First-principles data

HSE06 gives Ti migration by the vacancy mechanism in ZnS (F-43m) (zinc-blende, on Zn's site, paired with a vacancy of Zn, charge 0) a barrier to long-range migration in three dimensions of 1.24 eV and an energy of the highest-lying transition state in which the impurity atom moves of 1.06 eV.
r2SCAN gives the (111) surface of cubic Dy$_{3}$InN (Pm$\bar{3}$m) (Dy$_{3}$In termination above N and, on the other side, N termination above Dy$_{3}$In) an average surface energy of 1.55 J/m^2 and a mean tensile surface stress averaged over in-plane directions of 0.3 N/m.
r2SCAN predicts that the neutral Ti vacancy in trigonal BaTiV$_{2}$O$_{8}$ (P$\bar{3}$m1) (Ti-rich chemical potentials) has a formation energy E$_{f}$ of 13.8 eV.
r2SCAN with HSE06 band edges predicts that a F-on-O substitution in rhombohedral Li$_{7}$TaO$_{6}$ (R3) (9b (0.05, 0.68, 0.09)) has a full width at half maximum of the emission band at room temperature for hole capture at charge 0 of 0.79 eV.